Calculations on TlCdCsCl6 [P312] (-1.5% biaxial strain in the (0001) plane) with r²SCAN+rVV10 yield a mean atomic volume of 33.5 A^3/atom.